rev-vdW-DF2 run on 5-layer stack of H-MoTe2 in AbA BcB CaC AbA CaC stacking, sites lettered from the bottom, anions in capitals (remark: not checked against measurements) finished: E_VBM − E_vac (top side) = -4.973 eV, CB edge position vs. top vacuum level = -4.195 eV
HSE06-D3(BJ) on r2SCAN+rVV10 geometries run on anti-aligned MgCl2-on-ZrS2 bilayer in the AbC AcB registry, sites lettered from the bottom, anions in capitals, strained to a common lattice (remark: not checked against measurements) finished: potential step (top vacuum minus bottom vacuum) = 54.8 mV
PBEsol on HSE06 geometries run on ordered Hf0.5Zr0.5O2 (#7), complex of an interstitial hydrogen atom and an yttrium-for-hafnium substitution, polar orthorhombic phase, Hf and Zr in alternate (001) planes, charge +1, spin 1/2, about C1 symmetry finished: net unpaired spin on all hydrogen atoms combined = 0.00 electrons, net unpaired spin on all hafnium atoms combined = -0.01 electrons, net unpaired spin on all oxygen atoms combined = 1.03 electrons, net unpaired spin on all yttrium atoms combined = 0.00 electrons, net unpaired spin on all zirconium atoms combined = -0.02 electrons
harmonic transition-state theory on r2SCAN+rVV10//rev-vdW-DF2 run on surface reaction Ir(CH2CHCH2)3_ads → Ir(CH2CHCH2)2(CH2CHCH)_ads + H_ads on Ir(211) with 7.7 × 10¹⁴ cm⁻² of preadsorbed CO, 1.82 nm² cell (remark: the same calculation in rev-vdW-DF2 missed its lab check on clean surfaces' barriers; any barrier to entering the layer is left out; may be too fast, as any rise to the separated fragments isn't counted) finished: log10 of the reactive sticking coefficient at 300 °C, neglecting site blocking by the layer = 0.0
RPBE on r2SCAN geometries run on interstitial Pd in amorphous Ir45Ta55, relaxed from the largest voids, mean over sites (remark: not checked against measurements; a learned potential made the glass) finished: E_sol (ref. bulk Pd) = 0.00 eV, dissolution energy at the saddle point of the lowest-barrier hop, relative to bulk Pd = 1.45 eV
r2SCAN molecular dynamics run on amorphous HfO2 with 6.7 OH per nm², then modified (OH replaced by Cl: 3.3 per nm²), recoil ejection of Hf from the surface, kick along the outward normal to the Hf atom, which has 5 Hf-O and 2 Hf-Cl bonds to the surface and lies 3.39 Å below the highest atom, 1.19 nm² cell at 0 K, one trajectory after a recoil of 15.57 eV (remark: may be off, as the trajectory didn't conserve energy well; a learned potential made the glass) finished: potential energy change ΔV at 13.3 fs along the trajectory = 2.18 eV, potential energy change ΔV at 28.3 fs along the trajectory = 5.30 eV, potential energy change ΔV at 44.8 fs along the trajectory = 7.57 eV, potential energy change ΔV at 67.3 fs along the trajectory = 9.17 eV, potential energy change ΔV at 95.8 fs along the trajectory = 9.37 eV, potential energy change ΔV at 128.5 fs along the trajectory = 8.95 eV
HSE06 run on GaAs (gallium(III) arsenide), iridium-for-gallium substitution, in its lowest form at each charge (remark: the spin is unsure) finished: V_rel (q = -1, EF = VBM) = -1.1 Å³, relaxation volume in charge state -1 with the Fermi level at the conduction band minimum = -19.9 Å³, change in formation energy per unit tensile biaxial strain in the (001) plane for charge state -1 with the Fermi level at the valence band maximum = 6 meV/%, strain derivative of the defect formation energy under uniaxial tension along [110], charge state -1, Fermi level at the VBM = 3 meV/%
PBEsol run on Ru at the coincidence interface of Rh(111) with N-terminated wurtzite AlN(000-1), one solute atom per 0.75 nm², matched at 4:3 surface cells, rotated by 30°, AlN strained by -0.1% and -0.1% (remark: the same calculation in r2SCAN missed its lab check; an idealized interface, with no sites tried inside the AlN; includes a transfer of charge that parted faces wouldn't have) finished: effect of solute on work of separation, per solute atom, Rice-Wang (positive = cohesion-enhancing, negative = embrittling), AlN-side fracture surface carrying the solute = 0.05 eV